Simulation summary

Crystal	Symmetry	Case	Functional	Remark	Density of states within about 0.4 eV of the Fermi level [states/eV per atom]
In6Ga2N5As3	P3m1	neutral O interstitial, 48-atom cell	r2SCAN+D3(BJ)	doubtful: the cells may differ in a second way, such as a distortion that only some of them made, so their differences needn't come from the stated change	0.103
PtAl$_{4}$Si	P4/mmm	Bi$_\text{Si}$ defect, 1 out of 4	M11-L	-	0.293